According to r2SCAN, yttrium platinum selenide (Y5PtSe4) (space group No. 139) has a formation energy of -1.89 eV per atom.